Calculated properties

formula	symmetry	system	theory	remark	result
*CH4 → *CH3 + *H on the Al/Ru-terminated RuAl(110) facet	-	-	optB88-vdW//rev-vdW-DF2	the same calculation in rev-vdW-DF2 missed its lab check	activation barrier from the adsorbed reactant 0.69 eV; energy of the transition state relative to the gas-phase reactant 0.47 eV
Al2 Ca1	Fd-3m, no. 227	rearranged configuration of C initially on the Ca site	PBEsol + defect scattering theory	not checked against measurements; a host atom left its site as it relaxed	residual resistivity in the dilute limit 30.5 μΩ cm per at.%
monoclinic HfO2	-	defect pair of a Sr-on-Hf substitution and a Ta-on-Hf substitution (Sr_Hf–Ta_Hf), charge 0, spin 1/2, about C1 symmetry, nucleus: Ta with 7 O at 1.86 to 2.23 Å, part of the defect, 3.87 Å from the atom with the most spin	PBEsol on HSE06 geometries	transition-metal guests' couplings missed their lab check; the isotropic part lacks core polarization	axial ¹⁸¹Ta hyperfine coupling b (A∥ = a + 2b) 0.09 MHz
the first transition state in the aqueous cleavage of the Si-O bond of Si(NH2)2(OH)-OSiH3 (a cluster model of silicon oxynitride) by HF2⁻ with NH4⁺	-	3 further explicit waters, etchant at 1 mol/L, its parts already together, associative path; at this point: Si-F forms	ωB97M-V/SMD//B3LYP-D4	-	Si-O Wiberg bond order (bond to the leaving group) 0.71; intrinsic atomic orbital charge on the central Si 1.87 e; intrinsic atomic orbital charge on the leaving O -1.02 e; Si-F Wiberg bond order (forming bond) 0.14
*MoOCl4 → *MoCl4 + *O on Mo(321) predosed with chlorine to 7.2 atoms nm⁻²	-	1.11 nm² surface supercell	harmonic transition-state theory on RPBE//rev-vdW-DF2	an adsorbed state may be short-lived; it may split as it lands; the layer rearranges into a higher form than its reference, and a lower one may exist; further bonds break past the saddle; the reactant is unbound in this method, so this means little	log10 of the forward rate constant in s⁻¹ (200 °C) 8.7; log10 of the forward rate constant in s⁻¹ (300 °C) 9.4; log10 of the forward rate constant in s⁻¹ (400 °C) 9.9
amorphous InGaZnO4 with 6.9 OH per nm²	-	band of the O-H stretch of weakly hydrogen-bonded OH bonded to Ga and W (one mode per cell) at the reacting site before the step O-H* + O-WF5* → (O)2WF4* + HF (earlier: WF6 binds at O-H and loses F as HF), 1.2 nm² cell	rev-vdW-DF2	not checked against measurements; one small patch, and a learned potential made the glass	infrared intensity (per cell, field normal to the surface) 53 km/mol
Ga2O3 in the amorphous state	-	O atom (bonded to 2 Ga; 2.62 Å from the defect) at an O vacancy (charge +2; the missing O was bonded to 3 Ga; nearest metals Ga at 1.9 Å, Ga at 2.1 Å, Ga at 2.4 Å, Ga at 3.5 Å and Ga at 3.5 Å)	DFT-r2SCAN	such values missed their lab check; a learned potential made the glass	quadrupole coupling C_Q of ¹⁷O 5.73 MHz; field-gradient asymmetry η 0.56
rs-GaN with 16.7 cation% Be and 16.7 cation% Ge	-	stress-free, Ga32Be8Ge8N48 SQS supercell, one configuration	DFT (LDA)	not checked against measurements	lattice constant a 4.162 Å
TiN(111)/orthorhombic Hf0.5Zr0.5O2/TiN(111) stack	-	La on Zr's site (2.5 Å into the orthorhombic Hf0.5Zr0.5O2 from the electrode's outer plane that the polarization points towards; nearest its centre are La at 0.0 Å, O at 2.3 Å and O at 2.4 Å) in a stack	PBEsol on r2SCAN geometries	atoms' shifts narrowly missed their lab check; one small model of the interface; the stack's own moments are left out	initial-state O 1s binding-energy shift caused by the defect (one atom 2.3 Å from the defect's centre) -0.25 eV; initial-state O 1s binding-energy shift caused by the defect (mean over 2 atoms 2.4 Å from the defect's centre, the lower in value of 2 sorts there) -0.28 eV; initial-state O 1s binding-energy shift caused by the defect (one atom 2.4 Å from the defect's centre, the higher in value of 2 sorts there) -0.17 eV; initial-state O 1s binding-energy shift caused by the defect (one atom 2.5 Å from the defect's centre) -0.20 eV; initial-state O 1s binding-energy shift caused by the defect (one atom 2.6 Å from the defect's centre) -0.12 eV; initial-state Ti 2p binding-energy shift caused by the defect (one atom 3.0 Å from the defect's centre) -0.15 eV
gaseous SiH3(dmp)	-	name: (3-dimethylaminopropyl)silane	binary-encounter-Bethe (BEB) theory on G0W0 levels//ωB97X-D3(BJ)	this method missed its lab check	peak total electron-impact ionization cross section 21.8 Å²
N1 Zr1	Fm-3m, no. 225	compression ∥ [110], all other σij = 0	DFT-r2SCAN	past the first instability in r2SCAN	stiffness of the softest long-wavelength acoustic wave (at 22% compressive strain) -16.0 GPa; stiffness of the softest long-wavelength acoustic wave (at 30% compressive strain) -95.4 GPa
amorphous In-Ga-Zn-O (In:Ga:Zn = 5:1:6)	-	O atom (bonded to 2 In and 2 Zn; 3.31 Å from the defect) at an O vacancy holding two H (charge +2; as one H on metal and a hydroxyl; the missing O was bonded to 2 In and 1 Ga; nearest metals Ga at 1.8 Å, In at 2.3 Å, In at 2.4 Å, Zn at 3.4 Å and Zn at 3.7 Å)	DFT-r2SCAN	not checked against measurements; a learned potential made the glass; without the cell's charged background, about 0.2 eV higher per unit of positive charge; with the core hole its sign may differ	initial-state O 1s binding-energy shift (relative to its element's mean in the defect-free film) 0.21 eV; initial-state O 1s binding-energy shift (relative to the same atom without the defect) -0.02 eV